Calculated properties

The (11-2) face of LaSeS in P2$_{1}$/c, no. 14 was studied in r²SCAN, where its specific surface energy equals 0.59 J/m².

Within r²SCAN, the (100) face of ordered Ge$_{0.75}$Si$_{0.25}$O$_{2}$ in Cmmm, no. 65 is found to have a specific surface energy of 1.21 J/m².

The (111) face of Y$_{2}$ScAlO in P4/mmm, no. 123 was studied in r²SCAN, where its specific surface energy equals 1.25 J/m².

Within r²SCAN, the (101) face of ordered Ba$_{0.5}$Ca$_{0.5}$Si$_{2}$ in I-4m2, no. 119 is found to have a specific surface energy of 0.68 J/m².

The (01-15) surface of NbH in R-3m was studied in r2SCAN+D4, where its specific surface energy equals 2.12 J/m².

The (131) face of LaSc$_{2}$Te$_{4}$ in Cmcm, no. 63 was studied in r2SCAN+rVV10, where its specific surface energy equals 0.62 J/m².

Within r2SCAN+rVV10, the (101) face of chalcopyrite MgSnAs$_{2}$ is found to have a specific surface energy of 0.83 J/m².

The (0001) face of NaPd$_{3}$HgPb$_{4}$ in P6/mmm, no. 191 was studied in r²SCAN, where its specific surface energy equals 0.23 J/m².

Within r²SCAN, the (110) face of PbGe$_{5}$O$_{12}$ in P2, no. 3 is found to have a specific surface energy of 1.20 J/m².

Within r²SCAN, the (112) face of Mg$_{5}$Ga$_{3}$ in I4/mcm, no. 140 is found to have a specific surface energy of 0.72 J/m².

Within r²SCAN, the (100) surface of CuNi2O4 in Fd-3m is found to have a specific surface energy of 0.99 J/m².

The (12-1) face of Y$_{7}$ZrW$_{4}$N$_{16}$ in Pm, no. 6 was studied in r²SCAN, where its specific surface energy equals 1.29 J/m².

The (100) surface of Sc2MgIr2Sb2 in P-4m2 was studied in r²SCAN (remark: may be polar), where its specific surface energy equals 1.15 J/m².

Within r²SCAN, the (11-26) surface of GaAl4N5 in R3m is found to have a specific surface energy of 2.68 J/m².

Within r²SCAN, the (10-12) surface of Ti5Si3C in P63/mcm is found to have a specific surface energy of 2.21 J/m².

The (210) face of Ge$_{3}$As$_{4}$ in Pnma, no. 62 was studied in r²SCAN (remark: perhaps lowered by a distortion), where its specific surface energy equals 0.46 J/m².